Calculated properties

r²SCAN+rVV10 with HSE06 band edges predicts that an aluminum-on-cadmium antisite in AgCd$_2$AlTe$_4$ (space group I$\bar{4}$2m) has a (0/+1) donor level above the valence band of 1.81 eV and a donor ionization energy (0/+1) of 0.02 eV.
DFT-r2SCAN gives the (11$\bar{2}$0) face of Cu$_5$Si (pentacopper silicide) (space group P$\bar{6}$2m) (terminated by 3 Cu over Cu$_2$Si and, on the other side, terminated by Cu$_2$Si over 3 Cu) a mean specific surface energy of 1.34 J/m2 and a directionally averaged mean tensile surface stress f of 1.9 N/m.
DFT-r2SCAN gives the (100) surface of BiCuSF2 (space group Cmcm) (ending in BiCuSF2 over BiCuSF2) a surface energy σ of 0.39 J/m2.
r²SCAN with HSE06 band edges gives P vacancy in RbNaZn2P2 (space group P-3m1) (remark: further charges may be stable) a no-phonon line energy for hole trapping by the defect in charge state -1 of 1.12 eV, a lattice relaxation energy for hole capture by the -1 charge state of 0.29 eV, a PL peak position for radiative hole capture by the -1 charge state of 0.83 eV and a PL FWHM (300 K, hole capture, initial charge -1) of 0.29 eV.
r²SCAN with HSE06 band edges gives Ca$_3$Ga$_2$P$_4$ (space group C2/c) a p-type Fermi-level pinning energy relative to the valence band maximum of -0.34 eV and an n-type doping limit below the CBM of 0.34 eV.
r²SCAN with HSE06 band edges gives Sb on Se's site in Cu3PSe4 (space group Pmn21) (site 4b at 0.24 0.66 0.62) a number of unpaired electrons per defect of charge 0 of 1 and a number of unpaired electrons per defect of charge -1 of 0.00.
DFT-r2SCAN predicts that the Mn$_3$Al$_5$(101) surface (space group I4/mmm) (terminated by Al over Mn, Al and Mn and, on the other side, terminated by Al over Al and Mn) has a mean specific surface energy of 1.77 J/m2 and a directionally averaged mean tensile surface stress f of 1.2 N/m.
DFT-r2SCAN predicts that the Zn$_3$BeO$_4$(100) surface (space group Pmn2$_1$) (terminated by O over 2 Zn, from the bulk band edges) has a conduction band minimum below the vacuum level of 3.93 eV.
DFT-r2SCAN gives a random mixed crystal of Ir$_{1-x}$Ag$_x$ (x = 0.254) (space group Fm$\bar{3}$m) an average volume per atom of 14.9 Å³ per atom.
r²SCAN with HSE06 band edges gives oxygen-site nitrogen in KTaP$_2$O$_6$(P$_2$O$_7$) (space group P2$_1$2$_1$2$_1$) (Wyckoff 4a (0.01, 0.27, 0.51), at the chemical potential limit that most favors the defect) a midgap formation energy of 1.71 eV.
r²SCAN with HSE06 band edges predicts that magnesium-site lithium in Mg$_2$Mo$_3$O$_8$ (space group P6$_3$mc) (on the 2b lattice site, (x, y, z) = (1/3, 2/3, 0)) (remark: further charges may be stable) has a ZPL position for electron capture by a center of charge 0 of 1.92 eV, an E$_{rel}$ (e⁻ capture at q = 0) of 0.69 eV, a ⟨ħω⟩ (e⁻ capture, initial q = 0) of 66 meV, a lower bound on the electron–phonon coupling strength (Huang–Rhys S) for electron capture at defect charge 0 of 10.5, a classical ΔE$_b$ for nonradiative electron capture at charge 0 of 0.55 eV and a luminescence band maximum for radiative capture of an electron by the defect with charge 0 of 1.23 eV.
r²SCAN+rVV10 predicts that Ba$_2$IrIn (space group Cm) has a total spin magnetization with SOC of 0.29 μB per formula unit.
DFT-r2SCAN predicts that the (110) face of chalcocyanite (copper(II) sulfate) (terminated by O over 2 O, from the bulk band edges) has a conduction band minimum below the vacuum level of 6.70 eV.
DFT-r2SCAN gives a self-trapped hole (STH) in delafossite AgScO$_2$ (space group R$\bar{3}$m) (remark: no self-trapped carrier was found) a polaron stabilization energy of 0.00 eV.
r²SCAN with HSE06 band edges predicts that a tin monovacancy in HfSnSi$_2$O$_7$ (space group C2) (in the growth limit that most favours this defect) (remark: further charges may be stable) has a midgap formation energy of -0.36 eV.
r²SCAN+rVV10 with HSE06 band edges predicts that an interstitial hydrogen atom in CsSbPo$_2$ (space group P2$_1$/c) (in the growth limit that most favours this defect) has a midgap formation energy of 1.36 eV.
DFT-r2SCAN predicts that the VIrSi(210) surface (space group Pnma) (terminated by Si over V) has an atom-projected moment m of the V atoms closest to the surface of 2.01 Bohr magnetons.
DFT-r2SCAN gives the YMg$_2$Pd(010) surface (space group Cmcm) (terminated by Y over 2 Mg) a surface energy σ of 1.02 J/m2.
r²SCAN with HSE06 band edges gives F on O's site in H-LaBO3 (space group P21/m) (site 4f at 0.34 0.02 0.67, in the growth that favours it most) a midgap formation energy of 0.53 eV.
r²SCAN+rVV10 with HSE06 band edges gives zinc-site lithium in MgHgZn$_2$Se$_4$ (space group I$\bar{4}$2m) (remark: further charges may be stable) an acceptor ionization energy (−1/0) of 0.21 eV and a (−1/0) acceptor level below the conduction band of 1.77 eV.
r²SCAN with HSE06 band edges gives lithium-site europium in Li$_8$N$_2$Te (space group I4$_1$md) (8b (0 0.15 0.18), allowed μ$_i$ giving the lowest defect E$_{form}$) a formation energy at the VBM for charge state +2 of -1.10 eV, a formation energy at the VBM for charge state +1 of -0.17 eV and a formation energy at the VBM for charge state 0 of 2.96 eV.
r²SCAN+rVV10 gives the Ge$_2$Te$_2$S(001) surface (space group Cmc2$_1$) (terminated by TeS over Ge and, on the other side, terminated by Te over Ge) a mean specific surface energy of 0.43 J/m2 and a directionally averaged mean tensile surface stress f of -0.1 N/m.
r²SCAN with HSE06 band edges predicts that barium-site potassium in double perovskite Ba$_2$CaTeO$_6$ (remark: further charges may be stable) has a FWHM at room temperature of the luminescence from electron capture by a centre of charge 0 of 0.71 eV.
DFT-r2SCAN gives gallium-site beryllium next to gallium-site zinc in CuAu-I ordered InGaAs$_2$ (space group P$\bar{4}$m2) (compositionally ordered alloy) (remark: at or just beyond a band edge in HSE06) a (−2/0) transition level above the valence band of -0.32 eV.